First-principles data

[transition-state theory on r²SCAN+rVV10] clean (110) facet of W, methoxo(methyl)bis(methylcyclopentadienyl)hafnium adsorbed on a full inhibitor layer of bis(dimethylamino)dimethylsilane (bound by SiMe2(NMe2)2 → SiC4H12N* + C2H6N*; 1.3 per nm²), less one molecule per cell,, 1.48 nm² cell, gas at 10 Pa (remark: not checked against measurements; with estimated vibrations): log10 θ_mol,eq (fractional, non-reactive) at 250 °C = 0.0
[transition-state theory on ωB97M-V//r²SCAN+rVV10] amorphous SiO2 surface with an OH density of 4.1 nm⁻², SiH2I2 adsorbed, 1.45 nm² cell, gas at 10 Pa (remark: not checked against measurements; one patch of a glass that a learned potential made; the slab has a lower form): log10 θ_mol,eq (fractional, non-reactive) at 250 °C = -6.4